1. monoclinic TiTa2VO8 in No. 10: r2SCAN (remark: doubtful: it includes the strain energy of another functional's geometry) energy of mixing from TiV3O8 and TiTa3O8 in the P2/m structure -120.6 meV/atom